Simulation summary

ErCoH6 (space group R-3m) by r2SCAN shifted to the HSE06 gap => long-wavelength refractive index 2.51, high-frequency dielectric constant 6.31, real part of the complex refractive index at 589 nm 2.65, optical anisotropy Δn in the long-wavelength limit 0.093, birefringence at 589 nm 0.115, threshold energy for direct absorption of 1 per micrometer 3.44 eV
Ti3Ru4Ge (space group Pmmm) by r²SCAN => heat of formation -0.76 eV atom⁻¹
TlBi2PuO8 (space group C2/m) by r²SCAN => DOS effective mass md* of the conduction band 2.9 m_0, Nc at 300 K 1.2e+20 cm^-3, E(next same-spin CB) − E(lowest CB) 0.13 eV, effective hole mass 1.3 m_0, effective hole mass for density of states calculations 3.9 m_0, VB effective density of states at 300 K 2e+20 cm^-3
Ba3Ag2Au (space group Cmmm) by r²SCAN => computed Eg (with SOC) 0.00 eV